- Zr2InAl [I4/mmm], cadmium incorporated on the aluminum sublattice (CdAl), on 1 of 8 sublattice sites: DFT (PBEsol) density of states within about 0.4 eV of the Fermi level 0.698 states/eV per atom
- ErPd2Sn, (110) film, t ≈ 9 Å, outermost Er atoms replaced with Y: DFT (r2SCAN) work function 3.4 eV
- CrRu3 [Pmmn], (001) surface, 13.8 Å film: optB88-vdW (remark: doubtful: it includes the strain energy of another functional's geometry) surface energy 2.8 J/m2
- Si4AsN3O2 [P1]: AFQMC cohesive energy 5.582 eV/atom
- CsMnTe2 [P-1], neutral vacant tellurium site (VTe) (8-fold site), 32-atom simulation cell: DFT (r2SCAN) mean outward shift of the defect site's first shell of neighbours 0.381 Å, largest shift of a host atom 0.580 Å
- Ga5P2As2Sb [C2], selenium incorporated on the arsenic sublattice (SeAs), on 1 of 6 sublattice sites: r2SCAN+SOC computed widest gap near the Fermi level 1.040 eV, computed gap between filled and empty levels 0.000 eV
- Ga3Al3P4As2 [P-4m2], neutral copper at an interstitial site (Cu_i), 24-site supercell, all Δμ = 0 relative to the elemental phases: r2SCAN+D4 defect formation energy 2.1 eV
- Hf2AlB6(10-10) surface [P6/mmm], 4.6-Å-thick slab: mBEEF work function 4.4 eV